the reaction MoO2(CH3)I* → MoO2I* + CH3* on Mo(321) was studied in RPBE//rev-vdW-DF2 (remark: this method puts whole depositions too far uphill), where its reaction energy (each species adsorbed separately) equals -0.33 eV.